[DFT-PBEsol] N diffusion along the coincidence interface of Cu(111) with N-terminated WC-type TaN(0001), domain-matched at 4:3 surface unit cells, 30° twist, TaN carrying strains of -0.6% and -0.6% (remark: the same calculation in r2SCAN missed its lab check; an idealized interface): ΔE_sub of N relative to the most stable N state there = 0.21 eV, energy penalty for interstitial occupancy by N relative to its most stable state there = 0.00 eV
[DFT-r2SCAN] N diffusion along the Σ3 (111)[1-10] symmetric tilt grain boundary in bcc Mo (remark: this method missed its lab check): ΔE_sub of N relative to the most stable N state there = 1.20 eV, energy penalty for interstitial occupancy by N relative to its most stable state there = 0.00 eV
[DFT-PBEsol] N diffusion along the [1-210] symmetric tilt boundary with a (10-12) boundary plane in hcp Ru (remark: the same calculation in r2SCAN missed its lab check): ΔE_sub of N relative to the most stable N state there = 1.35 eV, energy penalty for interstitial occupancy by N relative to its most stable state there = 0.00 eV
[RPBE] nitrogen interfacial diffusion at the coincidence-lattice interface of Cu(111) against Si3N4(0001) in its β phase, domain-matched at 9:1 surface unit cells, 0° twist, Si3N4 carrying strains of -0.3% and -0.3% (remark: the same calculation in r2SCAN missed its lab check; an idealized interface): ΔE_sub of N relative to the most stable N state there = 0.48 eV, energy penalty for interstitial occupancy by N relative to its most stable state there = 0.00 eV